Computed values

- alpha-gallium mononitride, sodium dopant on a gallium site (Na(Ga)), charge -1, spin 1/2, about Cs symmetry, nucleus: Ga with 4 N at 1.93 to 1.94 Å, 1.94 Å from the atom with the most spin, mean of 2 alike: hybrid DFT (HSE06) (remark: the isotropic part lacks core polarization) gallium-69 contact hyperfine constant -99.2 MHz, anisotropic part (A∥ − a_iso)/2 of the ⁶⁹Ga hyperfine interaction 0.67 MHz